(110) Ga2SSi surface [I-42d, No. 122], 7.8 Å film | HSE06 | surface energy 0.70 J/m²